rocksaline MgWN<sub>2</sub> | r²SCAN | shear modulus: 214.2 GPa | Young's modulus: 512 GPa
hexagonal La2O2S (space group P-3m1), no spin | r²SCAN | shear modulus: 52.7 GPa | Young's modulus: 135 GPa
rhombohedral CsLuGeS<sub>4</sub> (space group No. 148) | r2SCAN+rVV10 | shear modulus: 9 GPa | Young's modulus: 26 GPa
alpha-Al<sub>4</sub>SiC<sub>4</sub> | r²SCAN | shear modulus: 122 GPa | Young's modulus: 292 GPa
orthorhombic tantalum carbide Ta<sub>2</sub>C (space group No. 58), nonmagnetic calculation | GGA-PBE | shear modulus: 142 GPa | Young's modulus: 361 GPa
hexagonal intermetallic Au<sub>2</sub>Ga<sub>3</sub> (space group No. 194) | r²SCAN | shear modulus: 25 GPa | Young's modulus: 68 GPa
tetragonal EuYON (space group No. 129) | r²SCAN | shear modulus: 91 GPa | Young's modulus: 221 GPa
tetragonal strontium chloride Sr<sub>2</sub>Cl<sub>3</sub> (space group No. 132), nonmagnetic calculation | r²SCAN | shear modulus: 10 GPa | Young's modulus: 27 GPa